First-principles data

## molybdenum silicide Mo3Si (Pm-3n, cubic), boron trapped by the silicon vacancy, boron with 12 Mo in its first coordination shell
DFT (r2SCAN) results
shortest B-Mo interatomic distance: 2.69 Å
distance from B to the nearest ideal Si lattice site (vacant): 0.00 Å

## interstitial Co in amorphous La2O3, q = +3 e, Fermi level in mid-gap, arithmetic mean over the global-minimum sites of the cells
PBEsol on r2SCAN geometries results
remark: not checked against measurements; a learned potential made the glass; charge or spin leaves the guest in some cells; the glass settled further in some cells; this method may prefer other sites
solution energy with respect to elemental bulk Co: 2.30 eV
E_sol vs. isolated Co atom: -3.52 eV

## β-Si3N4, vanadium-for-Si substitution, charge 0, spin 1/2, about Cs symmetry, nucleus: N with 2 Si at 1.72 Å and 1 V at 1.87 Å, 1.87 Å from the atom with the most spin
hybrid DFT (HSE06) results
¹⁴N isotropic hyperfine coupling constant: -4.06 MHz
¹⁴N dipolar HFCC A_dip (A∥ = A_iso + 2A_dip): 1.82 MHz
e²Qq/h (¹⁴N): -1.67 MHz
η: 0.64
local spin population from Voronoi analysis: 0.025 electrons
Ns↑ − Ns↓ in the atom's PAW sphere: -0.001 electrons

## near-interfacial As vacancy in the Al2O3/GaAs(001) heterostructure (Ga-terminated substrate), 7.6 Å deep in GaAs, measured from interface 1 (upper cation-terminated (001) face of GaAs against Al2O3), 4 Ga neighbours
hybrid DFT (HSE06) results
remark: one site in one model; the defect moves or rebonds away from this site; this method missed its lab check
a_iso (69Ga, atom with the most spin, q = -2): 620.5 MHz

## HfSi(210) surface reaction SiI3CH3* → SiI2CH3* + I* (Si-terminated slab, cell edges b < c < a)
RPBE//rev-vdW-DF2 results
remark: an adsorbate has partly split; it probably has a faster way to split; no saddle was found on the path; the top lies below the separated reactants or products
peak energy of the proposed reaction pathway with respect to the adsorbed reactant: -0.20 eV

## diamond-cubic Ge (Fd-3m), Pt on Ge's site, at the measured lattice, charge -1, spin 1/2, about Cs symmetry, nucleus: Pt with 4 Ge at 2.37 to 2.39 Å, part of the defect and with the most spin
r2SCAN on HSE06 geometries results
remark: transition-metal guests' couplings missed their lab check; sensitive to the k-mesh; rough, as it's sensitive to the k-mesh; the orbital term is left out, and may be large; in a test radical the isotropic part was over 25% off the all-electron value
anisotropic ¹⁹⁵Pt hyperfine coupling constant b (A∥ = a + 2b): 199 MHz

## rearranged form of bare monoclinic HfO2(001), then modified (added HCl: 2.8 per nm²), recoil ejection of HfCl from the surface, HfCl launched outward along the surface normal with 17.85 eV, all its atoms at one velocity, 5 Hf-O surface bonds, Hf 2.05 Å below the highest atom, 1.06 nm² cell at 0 K, single run, the outgoing fragment being the kicked atoms with any ligands still hanging on, minus any that broke away
r2SCAN molecular dynamics results
normal kinetic energy of the departing fragment at 13.3 fs: 16.31 eV
normal kinetic energy of the departing fragment at 26.8 fs: 14.26 eV
normal kinetic energy of the departing fragment at 41.8 fs: 12.17 eV
normal kinetic energy of the departing fragment at 56.8 fs: 10.04 eV
normal kinetic energy of the departing fragment at 74.8 fs: 7.48 eV
normal kinetic energy of the departing fragment at 95.8 fs: 4.90 eV

## protonolysis reaction Ta(CH3)2Cl2I(g) + HI(g) → Ta(CH3)Cl2I2(g) + CH4(g)
transition-state theory with Eckart tunneling on PBE0-D3(BJ)//ωB97X-D3(BJ) results
remark: the same calculation in ωB97M-V missed its lab check on rates
log10 of the high-pressure-limit rate constant (cm³ molecule⁻¹ s⁻¹) at 100 °C: -18.3
log10 of the high-pressure-limit rate constant (cm³ molecule⁻¹ s⁻¹) at 200 °C: -17.4
log10 of the high-pressure-limit rate constant (cm³ molecule⁻¹ s⁻¹) at 300 °C: -16.8
log10 of the high-pressure-limit rate constant (cm³ molecule⁻¹ s⁻¹) at 400 °C: -16.4

## perovskite BaZrO3 with 2 substitutional Al_Zr and 1 V_O in 8 formula units, most favourable arrangement found, vanishing stress tensor, Amm2, pseudocubic setting a ≤ b ≤ c, single domain at 0 K, mechanically clamped
DFT-PBEsol results
remark: not checked against measurements
large-signal permittivity along c over ±1 MV/cm: 52.2
ΔPc at 1 MV/cm: 4.53 μC/cm2
energy storage density at 1 MV/cm along c: 2.23 J/cm³

## Ti_S in free-standing monolayer 1T-HfS2
hybrid DFT (HSE06) results
remark: the same atoms are lower as another defect; the spin is unsure; such sites, shapes and spins missed their lab check
overall spin moment when the charge is 0: 2 Bohr magnetons

## OH- and H-capped Si0.5Ge0.5(100) (each dimer's Si bearing OH, its Ge bearing H, on alternate sides of the row), etch step (*GeH)(*Si)2Si(OH) + HBr(g) → (*GeH)(*Si)SiBr(OH) + *SiH (HBr breaking the Si-Si back bond), one Si whose initial neighbour distances are O 1.66, Si 2.35, Si 2.37, Ge 2.47 Å, in a 1.22 nm² cell
ωB97M-V//r2SCAN+rVV10 results
remark: not checked against measurements; one random arrangement of the alloy; other bonds change too
E(product) − E(separated reactants): -0.65 eV

## anatase TiO2 (I41/amd, tetragonal), pair made of a F-for-O substitution and a N-for-O substitution, charge +1, spin 1/2, about Cs symmetry, nucleus: O with 3 Ti at 1.92 to 2.00 Å, 3.05 Å from the atom with the most spin, mean of 2 alike
r2SCAN on HSE06 geometries results
remark: this charge is never the stable one; in a test radical the isotropic part was over 25% off the all-electron value
Fermi contact hyperfine coupling a_iso of ¹⁷O: -3.57 MHz
¹⁷O anisotropic HFCC A_aniso (A∥ = A_iso + 2A_aniso): -2.53 MHz

## amorphous In-Ga-Zn-O (In:Ga:Zn = 5:1:6), O atom (bonded to 1 In and 2 Zn; 3.46 Å from the defect) at an O vacancy with one H 2.7 Å away (charge -1; as H on metal; the missing O was bonded to 2 In and 2 Zn; the metals nearest to the vacant site are In at 1.7 Å, Zn at 1.9 Å, In at 2.0 Å, Zn at 2.7 Å and Ga at 3.6 Å)
DFT (r2SCAN) results
remark: not checked against measurements; a learned potential made the glass; it may ionize in a larger cell; metals trap two of the electrons, and in HSE06 such forms are almost never as stable as charge +1; without the cell's charged background, about 0.2 eV higher per unit of positive charge; with the core hole its sign may differ
initial-state oxygen 1s core-electron binding energy minus its mean value in the film without defects: -0.57 eV
initial-state ΔBE(O 1s) vs. the same atom without the defect: -0.13 eV

## gaseous Sc(OH)(OEt)2, name: diethoxo(hydroxo)scandium
PBE0-D3(BJ)//ωB97X-D3(BJ) results
remark: not checked against measurements
IE_v: 9.05 eV
adiabatic ionization potential: 8.63 eV
adiabatic electron affinity (AEA): 0.34 eV
vertical detachment energy (VDE) of the anion: 0.61 eV

## amorphous InGaZnO4 with 6.9 OH per nm², band of the bend of OH bonded to Ga and In (the higher in wavenumber of 2 such; one mode per cell) at the reacting site after the step O-H* + HfCl4 → O-HfCl3* + HCl, 1.2 nm² cell
DFT-PBEsol results
remark: not checked against measurements; one small patch, and a learned potential made the glass; the product may have lower forms
infrared intensity per cell for polarization perpendicular to the surface: 5.0 km/mol

## 2H-AlN, pair made of a Be-for-Al substitution and a Ti-for-Al substitution, charge +1, spin 1/2, about Cs symmetry, nucleus: Al with 4 N at 1.87 to 1.89 Å, 1.89 Å from the atom with the most spin
PBEsol on HSE06 geometries results
²⁷Al CQ: 4.16 MHz
local spin population from Voronoi analysis: 0.001 electrons

## Ni3Si (Pm-3m), L12 structure, in tension along [110], other stresses relaxed
DFT (r2SCAN) results
remark: past the first instability in r2SCAN
transverse strain perpendicular to the loading direction and to [001] at 12.5% tensile strain: -0.6 %

## α-cristobalite SiO2 cut along the (101) plane and hydroxylated to 4.9 Q³ Si–OH groups per nm², etch step (*CH2)SiF(CH3)2 + HF(g) → *CH3 + SiF2(CH3)2(g) (HF breaking the last Si-C back bond), 1.63 nm² surface cell
r2SCAN+rVV10 results
slab valence band maximum (VBM) including surface states, relative to vacuum, before reaction: -7.63 eV
slab LUMO energy vs. vacuum before the reaction step: -1.11 eV
out-of-plane dipole change per cell at the transition state (relative to the surface before reaction, positive outwards): -0.23 e Å

## Al-Ir compound Al3Ir (P63/mmc, hexagonal), free-standing (0001) slab, 1.16 nm thick,, 9 atomic planes thick, aluminum outermost on each side, initially 1.32 Å from the aluminum–iridium plane beneath
RPBE on rescaled r2SCAN geometries results
remark: this method missed its lab check on elements' work functions
work function: 3.71 eV

## Cu (Fm-3m, cubic), (100) cleavage through a layer of interstitial He, He areal density 3.92 nm⁻², i.e. 1 per 4 in-plane primitive cells, uncharged cell, interlayer spacing 1.79 Å at the cut
RPBE on rescaled r2SCAN geometries results
remark: not checked against measurements
change in relaxed work of separation per He atom (bulk-to-surface segregation energy, negative if embrittling): -4.08 eV
relaxed (W_sep − W_sep,pure)/W_sep,pure: -97.3 %
energy per unit cross-sectional area to cleave into two relaxed surfaces: 0.068 J/m^2

## amorphous In-Zn-O with In:Zn = 1:1, O atom (bonded to 4 In; 2.76 Å from the defect) at an O vacancy holding two H (charge +2; as one H on metal and a hydroxyl; the missing O was bonded to 3 In and 1 Zn; nearest metals Zn at 1.8 Å, In at 2.2 Å, In at 2.3 Å, In at 2.8 Å and In at 3.0 Å)
LAK on r2SCAN geometries results
remark: such values missed their lab check; a learned potential made the glass
¹⁷O NMR quadrupolar coupling parameter C_Q: -1.99 MHz

## an intermediate of the gas-phase ligand exchange NiCl2 + SiH2Cl2 → NiHCl + SiHCl3, triplet, with both the old and the new bonds
ωB97X-V results
d(Ni–Cl) for the bond broken by the reaction: 2.41 Å
bond order (Mayer) of the Ni–Cl bond broken on going from reactants to products: 0.42
d(Si–H) for the bond broken by the reaction: 1.66 Å
bond order (Mayer) of the Si–H bond broken on going from reactants to products: 0.50
r(Ni–H) for the bond made in the reaction: 1.64 Å
Ni-H Mayer bond order (bond formed by the reaction): 0.45

## ScF3(100) at its fivefold site, reaction Sc* + 3 F* + 2 Hdmae(g) → Sc vacancy + ScF(dmae)2(g) + 2 HF(g) (dmae = 2-dimethylaminoethoxide) at a top Sc atom (originally bonded to 5 F), 1.62 nm² surface cell
rev-vdW-DF2//r2SCAN+rVV10 results
remark: r2SCAN+rVV10 missed its lab check on which materials etch; includes a rearrangement of the surface; the vacancy's form may be peculiar to r2SCAN+rVV10
overall energy of reaction per atom etched: 4.55 eV

## crystalline InGaZnO4 (R3m) at a substitutional Sr doping level of 1.4×10²¹/cm³ (Zn-site fraction 11.1%), ordered uncharged dopants in a crystal with separate gallium and zinc layers, r2SCAN-optimized lattice of the undoped material, spin-orbit effects ignored
DFT (r2SCAN) results
remark: not checked against measurements
valence-band shift ΔEv relative to the undoped crystal, aligned at the host cores: -0.073 eV
spectral weight PKm(k) of the valence band edge state: 84 %
Sr-projected weight of the valence-band edge: 0.7 %
ΔEC on doping (host-core aligned): 0.081 eV
remaining spectral weight at the bottom of the conduction band: 95 %
fraction of the conduction band edge state on strontium: 0.5 %